DFT results

formula  symmetry  case  theory  lowest optical phonon at the zone centre (negative if imaginary) [cm⁻¹]
ordered ZnSe0.5Te0.5  R3m  +1% (0001) biaxial strain  PBEsol  44.44
Al3P2As  P3m1  in the Ga3P2As lattice  PET-OMat-S (machine-learned potential)  74.81